First-principles data

LDA run on GeSiO4 (space group F-43m) finished: calculated band-gap energy = 4.79 eV